Task: estimate the PBEsol result for hexagonal Al3Ba2Si [P-6m2, #187].
Answer: density of states within about 0.2 eV of the Fermi energy 0.760 states/eV per atom, shear modulus (VRH average) 28.88 GPa, Young's modulus E in the Hill approximation 71.27 GPa, C11 91.49 GPa, C12 38.89 GPa and C13 20.82 GPa